Calculated properties

r2SCAN+rVV10 shifted to the HSE06 gap predicts that Rb5Nb2S4Cl9 (Immm, no. 71) has a long-wavelength limit of the optical refractive index n_∞ of 1.96, an electronic contribution to the dielectric constant of 3.82, an optical constant n at 589 nm of 2.03, a birefringence in the long-wavelength limit of 0.107, a birefringence at 589 nm of 0.166 and a photon energy hν at the 1 per micron onset of direct absorption of 3.38 eV. r2SCAN+U shifted to the HSE06 gap gives KMnPaO5 (potassium manganese protactinium oxide) (C2/c, no. 15) a long-wavelength limit of the optical refractive index n_∞ of 2.05, an electronic contribution to the dielectric constant of 4.18, an optical constant n at 589 nm of 2.25, a birefringence in the long-wavelength limit of 0.128, a birefringence at 589 nm of 0.251 and a photon energy hν at the 1 per micron onset of direct absorption of 2.20 eV. r2SCAN shifted to the HSE06 gap predicts that β-HgB4O7 has a long-wavelength limit of the optical refractive index n_∞ of 1.91, an electronic contribution to the dielectric constant of 3.66, an optical constant n at 589 nm of 1.96, a birefringence in the long-wavelength limit of 0.017, a birefringence at 589 nm of 0.022 and a reciprocal dispersive power of 26. r2SCAN shifted to the HSE06 gap gives CaCu2O4 (calcium copper oxide) (Pbcm, no. 57) a long-wavelength limit of the optical refractive index n_∞ of 2.55, an electronic contribution to the dielectric constant of 6.52, an optical constant n at 589 nm of 3.01, a birefringence in the long-wavelength limit of 0.712, a birefringence at 589 nm of 1.133 and a photon energy hν at the 1 per micron onset of direct absorption of 2.23 eV. r2SCAN shifted to the HSE06 gap gives Sr2CaBN3 (P4/mmm, no. 123) a long-wavelength limit of the optical refractive index n_∞ of 2.22, an electronic contribution to the dielectric constant of 4.93, an optical constant n at 589 nm of 2.43, a birefringence in the long-wavelength limit of 0.463, a birefringence at 589 nm of 0.584 and a photon energy hν at the 1 per micron onset of direct absorption of 2.23 eV. r2SCAN shifted to the HSE06 gap predicts that Ba2PbZrO6 (barium lead zirconium oxide) (Fm-3m, no. 225) has a long-wavelength limit of the optical refractive index n_∞ of 2.07, an electronic contribution to the dielectric constant of 4.30, an optical constant n at 589 nm of 2.13, a reciprocal dispersive power of 28, a photon energy hν at the 1 per micron onset of direct absorption of 4.65 eV and a calculated blueshift of the absorption onset from the bandgap of 0.81 eV. r2SCAN shifted to the HSE06 gap predicts that LaTiSe3 (Pnma) has a long-wavelength limit of the optical refractive index n_∞ of 3.22, an electronic contribution to the dielectric constant of 10.4, an optical constant n at 589 nm of 3.59, a birefringence in the long-wavelength limit of 0.099, a birefringence at 589 nm of 0.482 and a photon energy hν at the 1 per micron onset of direct absorption of 1.14 eV. r2SCAN+rVV10 shifted to the HSE06 gap predicts that CsTcHCl6 (Cm, no. 8) has a long-wavelength limit of the optical refractive index n_∞ of 1.85, an electronic contribution to the dielectric constant of 3.43, an optical constant n at 589 nm of 1.92, a birefringence in the long-wavelength limit of 0.143, a birefringence at 589 nm of 0.168 and a reciprocal dispersive power of 15. r2SCAN+rVV10 shifted to the HSE06 gap gives Sr3AcSb2N (Immm, no. 71) a long-wavelength limit of the optical refractive index n_∞ of 2.82, an electronic contribution to the dielectric constant of 7.96, an optical constant n at 589 nm of 3.37, a birefringence in the long-wavelength limit of 0.211, a birefringence at 589 nm of 0.328 and a photon energy hν at the 1 per micron onset of direct absorption of 1.68 eV. r2SCAN shifted to the HSE06 gap gives Ag9Si2O8(NO3) (P1) a long-wavelength limit of the optical refractive index n_∞ of 2.13, an electronic contribution to the dielectric constant of 4.53, an optical constant n at 589 nm of 2.30, a birefringence in the long-wavelength limit of 0.108, a birefringence at 589 nm of 0.119 and a photon energy hν at the 1 per micron onset of direct absorption of 2.12 eV. r2SCAN+rVV10 shifted to the HSE06 gap gives C16H16O5S (P-1) a long-wavelength limit of the optical refractive index n_∞ of 1.75, an electronic contribution to the dielectric constant of 3.07, an optical constant n at 589 nm of 1.80, a birefringence in the long-wavelength limit of 0.203, a birefringence at 589 nm of 0.228 and a reciprocal dispersive power of 20. r2SCAN shifted to the HSE06 gap + SOC predicts that KBiW2O8 (potassium bismuth tungsten oxide) (C2/c, no. 15) has a long-wavelength limit of the optical refractive index n_∞ of 2.23, an electronic contribution to the dielectric constant of 4.98, an optical constant n at 589 nm of 2.32, a birefringence in the long-wavelength limit of 0.078, a birefringence at 589 nm of 0.093 and a reciprocal dispersive power of 18. r2SCAN+U+rVV10 shifted to the HSE06 gap gives TiV2Cl6 (titanium vanadium chloride) (C2/m, no. 12) a long-wavelength limit of the optical refractive index n_∞ of 1.90, an electronic contribution to the dielectric constant of 3.63, an optical constant n at 589 nm of 1.96, a birefringence in the long-wavelength limit of 0.108, a birefringence at 589 nm of 0.152 and a reciprocal dispersive power of 17. r2SCAN shifted to the HSE06 gap predicts that K2UAs2O9 (Pmmn) has a long-wavelength limit of the optical refractive index n_∞ of 1.67, an electronic contribution to the dielectric constant of 2.80, an optical constant n at 589 nm of 1.69, a birefringence in the long-wavelength limit of 0.070, a birefringence at 589 nm of 0.068 and a reciprocal dispersive power of 47. r2SCAN+rVV10 shifted to the HSE06 gap gives PbMo2O5(SeO3)2 (P-1, no. 2) a long-wavelength limit of the optical refractive index n_∞ of 2.15, an electronic contribution to the dielectric constant of 4.64, an optical constant n at 589 nm of 2.24, a birefringence in the long-wavelength limit of 0.202, a birefringence at 589 nm of 0.231 and a reciprocal dispersive power of 18. r2SCAN+rVV10 shifted to the HSE06 gap predicts that Tl2NpSnS4 (thallium neptunium tin sulfide) (P2/m, no. 10) has a long-wavelength limit of the optical refractive index n_∞ of 3.06, an electronic contribution to the dielectric constant of 9.35, an optical constant n at 589 nm of 3.28, a birefringence in the long-wavelength limit of 0.217, a birefringence at 589 nm of 0.126 and a photon energy hν at the 1 per micron onset of direct absorption of 1.30 eV. In the lab, AlP3O9 (amorphous) shows a refractive index of 1.531 (at 546.06 nm, melt-quenched glass). r2SCAN shifted to the HSE06 gap gives C-type AlP3O9 (Cc, no. 9) a long-wavelength limit of the optical refractive index n_∞ of 1.58, an electronic contribution to the dielectric constant of 2.51, an optical constant n at 589 nm of 1.59, a birefringence in the long-wavelength limit of 0.014, a birefringence at 589 nm of 0.014 and a reciprocal dispersive power of 91. r2SCAN+rVV10 shifted to the HSE06 gap predicts that Ba4AsTe2Cl (P2/m) has a long-wavelength limit of the optical refractive index n_∞ of 2.43, an electronic contribution to the dielectric constant of 5.91, an optical constant n at 589 nm of 2.65, a birefringence in the long-wavelength limit of 0.058, a birefringence at 589 nm of 0.237 and a photon energy hν at the 1 per micron onset of direct absorption of 1.33 eV. r2SCAN shifted to the HSE06 gap + SOC predicts that Li2PbSnBr6 (lithium lead tin bromide) (R3, no. 146) has a long-wavelength limit of the optical refractive index n_∞ of 2.15, an electronic contribution to the dielectric constant of 4.64, an optical constant n at 589 nm of 2.28, a birefringence in the long-wavelength limit of 0.044, a birefringence at 589 nm of 0.057 and a reciprocal dispersive power of 12. r2SCAN shifted to the HSE06 gap gives Ba2TbAg5S6 (barium terbium silver sulfide) (C2/m, no. 12) a long-wavelength limit of the optical refractive index n_∞ of 2.50, an electronic contribution to the dielectric constant of 6.26, an optical constant n at 589 nm of 2.69, a birefringence in the long-wavelength limit of 0.093, a birefringence at 589 nm of 0.100 and a photon energy hν at the 1 per micron onset of direct absorption of 2.47 eV. r2SCAN+rVV10 shifted to the HSE06 gap predicts that Cs6OTe2 (Fm-3m, no. 225) has a long-wavelength limit of the optical refractive index n_∞ of 2.09, an electronic contribution to the dielectric constant of 4.36, an optical constant n at 589 nm of 2.23, a photon energy hν at the 1 per micron onset of direct absorption of 3.09 eV, a calculated blueshift of the absorption onset from the bandgap of 0.52 eV and a photon energy hν at the 10 per micron onset of direct absorption of 3.49 eV. r2SCAN+rVV10 shifted to the HSE06 gap predicts that C20H18FeO (P21, no. 4) has a long-wavelength limit of the optical refractive index n_∞ of 1.78, an electronic contribution to the dielectric constant of 3.17, an optical constant n at 589 nm of 1.81, a birefringence in the long-wavelength limit of 0.168, a birefringence at 589 nm of 0.189 and a reciprocal dispersive power of 32. r2SCAN+rVV10 shifted to the HSE06 gap gives Hg2IrBr8 (mercury iridium bromide) (C2/m, no. 12) a long-wavelength limit of the optical refractive index n_∞ of 2.94, an electronic contribution to the dielectric constant of 8.66, an optical constant n at 589 nm of 2.00, a birefringence in the long-wavelength limit of 1.247, a birefringence at 589 nm of 0.846 and a photon energy hν at the 1 per micron onset of direct absorption of 0.93 eV. r2SCAN+rVV10 shifted to the HSE06 gap predicts that Dy(H2PO2)3 (C2/m, no. 12) has a long-wavelength limit of the optical refractive index n_∞ of 1.61, an electronic contribution to the dielectric constant of 2.58, an optical constant n at 589 nm of 1.62, a birefringence in the long-wavelength limit of 0.031, a birefringence at 589 nm of 0.032 and a reciprocal dispersive power of 58.